Simulation summary

Task: estimate the RPBE//rev-vdW-DF2 result for the reaction CH2CHCHCH2* + O* → CH2CHCHCH* + OH* on the Rh(100) surface (remark: not checked against measurements).
Answer: Δ_rE for separately adsorbed species -0.02 eV

Q: What does r2SCAN+rVV10//rev-vdW-DF2 give for the reaction Hf(N(CH3)2)3(NH2)(Cp)* → Hf(N(CH3)2)3(Cp)* + NH2* on Hf/N-terminated HfN(100) (remark: this method puts whole depositions too far uphill)?
A: The Δ_rE for separately adsorbed species is 0.70 eV.

Task: estimate the RPBE//r2SCAN+rVV10 result for the etch step NF3(g) → F (on 1 C) + NF2 (near the surface, with no covalent bond to it) (NF3 breaking its N-F bond) on bare diamond(100) with symmetric dimers (2×1) (1.01 nm² surface cell) (remark: not checked against measurements; a structure isn't fully relaxed; its electronic state is in doubt; r2SCAN+rVV10's magnetism here may be an artefact).
Answer: relative energy of the product (separated reactants = 0) -1.40 eV

Task: estimate the r2SCAN+rVV10 result for the reaction O-Hf(NMe2)3* + O → O-HfO(NMe2)2* + NMe2 (ligand's substitution by a radical; following O-H* + Hf(NMe2)4 → O-Hf(NMe2)3* + HNMe2; the grafted Hf is bonded to two O of the surface) on hydroxylated monoclinic HfO2(-111), with 2.3 terminal OH and 2.3 bridging OH per nm² (1.31 nm² cell) (remark: not checked against measurements).
Answer: reaction energy after desorption of the gaseous product, relative to the separated reactants -1.12 eV

Q: What does rev-vdW-DF2//r2SCAN+rVV10 give for the reaction O-H* + Hf(NEtMe)4 → O-Hf(NEtMe)3* + HNEtMe (first ligand exchange) on chlorinated α-Al2O3(0001) (terminal Cl: 5.1 per nm², bridging OH: 5.1 per nm²) (1.37 nm² surface cell) (remark: not checked against measurements; other bonds change too)?
A: The reaction energy after desorption of the gaseous product, relative to the separated reactants is 0.16 eV, the reaction energy ΔE, separated reactants → adsorbed products (before desorption) is -0.37 eV and the E_des (product) is 0.53 eV.

Task: estimate the optB88-vdW//rev-vdW-DF2 result for the reaction TaCp2(NH)* → TaCp2* + NH* on N-terminated ε-TaN(10-11) (remark: this method puts whole depositions too far uphill).
Answer: Δ_rE for separately adsorbed species -0.43 eV

Task: estimate the RPBE//rev-vdW-DF2 result for the reaction Al(C2H5)3Cl* → Al(C2H5)3* + Cl* on Al/Cu-terminated η2-CuAl(001) (axes b < c < a) (remark: this method puts whole depositions too far uphill).
Answer: Δ_rE for separately adsorbed species -0.11 eV

Q: What does rev-vdW-DF2 give for the bond-breaking step CH3NH* → CH3* + NH* on the Al/Cu-terminated (101) slab of θ-CuAl2 (remark: not checked against measurements)?
A: The Δ_rE for separately adsorbed species is -0.36 eV.